Calculated properties

Q: What does r²SCAN+rVV10 give for Zr(0001) on Bi2Al4O9(010), lattice match 4 (remark: this method failed a lab check: work of separation)?
A: The work of separation is 3.23 J m⁻².